According to r2SCAN, BaMg2FeH8 in P-3m1 has a ⟨q_Bader⟩(Ba) of 1.48 e, a ⟨q_Bader⟩(Mg) of 1.68 e, a ⟨q_Bader⟩(Fe) of 0.14 e and a ⟨q_Bader⟩(H) of -0.62 e. At the r2SCAN+rVV10 level, CsLi3Sn4Br12 in Im-3 shows a ⟨q_Bader⟩(Cs) of 0.86 e, a ⟨q_Bader⟩(Li) of 0.92 e, a ⟨q_Bader⟩(Sn) of 1.21 e and a ⟨q_Bader⟩(Br) of -0.70 e.